When the lanthanum ruthenium carbide LaRuC<sub>2</sub> (Cmcm) is calculated with MACE-MPA-0 (machine-learned potential), the Voigt–Reuss–Hill shear modulus is 56.11 GPa, the isotropic Young's modulus in the Voigt–Reuss–Hill (VRH) scheme is 152.1 GPa, the Voigt-Reuss-Hill Poisson ratio ν<sub>VRH</sub> is 0.355, the polycrystalline longitudinal sound velocity is 5.758 km/s, the transverse wave speed c<sub>T</sub> in a polycrystalline solid is 2.727 km/s and the Debye temperature derived from elastic moduli is 374.4 K. We ran r2SCAN+SOC on Ga<sub>4</sub>Sb<sub>2</sub>SnTe (Cm) (remark: doubtful: it includes the strain energy of another functional's geometry) and found that its E<sub>form</sub> is -0.2 eV per atom.